At the LDA level, a (1 0 0)-oriented surface of tetragonal Al1 As3 Ga2 [#119] (10.2 Å film) shows an electron affinity χ of 4.50 eV.